Computed values

r2SCAN gives an O atom (bonded to 1 In, 1 Ga and 2 Zn; 3.40 Å from the defect) at an O vacancy (charge +2; the missing O was bonded to 1 In and 2 Ga; nearest metals Ga at 2.3 Å, In at 2.3 Å, Ga at 2.8 Å, Ga at 3.2 Å and Ga at 3.2 Å) in non-crystalline In–Ga–Zn oxide with [In]:[Ga]:[Zn] = 1:3:2 (remark: not checked against measurements; a learned potential made the glass; without the cell's charged background, about 0.2 eV higher per unit of positive charge; with the core hole its sign may differ) an O 1s XPS binding energy shift (initial-state approximation) referenced to the mean of all O sites in the defect-free film of 0.60 eV and an O 1s BE shift (initial state only, same atom, defective minus pristine) of -0.08 eV.